DFT results

formula, space group, functional, absolute local spin moment on Ti including SOC [Bohr magnetons]
hexagonal In3Ti2Hf3, No. 193, DFT (r2SCAN), 0.71